SG4 predicts that Ti$_3$Fe$_2$Pd (space group P4/mmm) (biaxially strained by +3% in the (001) plane, cell otherwise fixed) has a DOS within ~0.2 eV of E$_F$ of 0.820 states/eV per atom, a strain energy per atom of 28.11 meV atom⁻¹ and an avg. in-plane stress (+ = tension) of 10.86 GPa. r²SCAN predicts that CaCu$_3$PdZn$_2$ (space group Fmm2) (-0.8% (001) biaxial strain) (remark: doubtful) has a DOS within ~0.2 eV of E$_F$ of 0.328 states/eV per atom. mTASK gives PdIn (space group Pm$\bar{3}$m) (+1.5% (111) biaxial strain) a DOS within ~0.2 eV of E$_F$ of 0.307 states/eV per atom and a mean carrier speed at the Fermi energy of 11.51 10⁵ m/s. optPBE-vdW gives Pt$_3$NiZn (space group Cmcm) (AFM stacking of FM (001) layers) a DOS within ~0.2 eV of E$_F$ of 0.982 states/eV per atom and a maximum atom-resolved spin moment of 0.486 Bohr magnetons. HSE06 predicts that Cu$_3$AsS$_4$ (space group P$\bar{4}$3m) (-1% (111) biaxial strain) has a DOS within ~0.2 eV of E$_F$ of 0.096 states/eV per atom. v2-sregTM predicts that PdAu$_4$Ag$_3$ (space group I4/mmm) has a DOS within ~0.2 eV of E$_F$ of 0.314 states/eV per atom. SG4 gives Y3SiN (space group Cmcm) (+1% biaxial strain in the (001) plane) a DOS within ~0.2 eV of E$_F$ of 0.913 states/eV per atom. LDA predicts that CoCr$_2$Se$_4$ (space group C2/m) (remark: doubtful) has a DOS within ~0.2 eV of E$_F$ of 0.806 states/eV per atom, a near-E$_F$ spin polarization of 26.16 % and a maximum atom-resolved spin moment of 2.459 Bohr magnetons. PBEsol gives ε1-Cu3Ge (space group Pmmn) (+1.6% uniaxial strain along [010]) a DOS within ~0.2 eV of E$_F$ of 0.272 states/eV per atom, a strain energy per atom of 0.781 meV atom⁻¹ and a σ (uniaxial, tension positive) of 1.554 GPa. PBEsol predicts that TaNiSi3 (space group Cmmm) (on the lattice of HfNiSi3) has a DOS within ~0.2 eV of E$_F$ of 0.485 states/eV per atom. rev-vdW-DF2 gives Ge$_3$Si$_3$C$_4$ (space group R3m) (at 1 gigapascals) a DOS within ~0.2 eV of E$_F$ of 0.216 states/eV per atom. LDA gives ZrTiIr$_6$ (space group Fm$\bar{3}$m) a DOS within ~0.2 eV of E$_F$ of 0.707 states/eV per atom. SCAN gives FeNi$_6$Ge (space group P4/mmm) (+1.6% strain along [001], no Poisson relaxation) a DOS within ~0.2 eV of E$_F$ of 0.564 states/eV per atom, a near-E$_F$ spin polarization of -50.40 % and a maximum atom-resolved spin moment of 3.225 Bohr magnetons. PBEsol predicts that CuPt$_4$Ag$_3$ (space group P3m1) has a DOS within ~0.2 eV of E$_F$ of 0.940 states/eV per atom. PBEsol gives NiB (space group Cmcm) a DOS within ~0.2 eV of E$_F$ of 0.285 states/eV per atom and a mean carrier speed at the Fermi energy of 4.540 10⁵ m/s. MVS gives NbIr$_2$Fe (space group Cmcm) a DOS within ~0.2 eV of E$_F$ of 0.894 states/eV per atom, a near-E$_F$ spin polarization of -33.54 % and a maximum atom-resolved spin moment of 2.709 Bohr magnetons.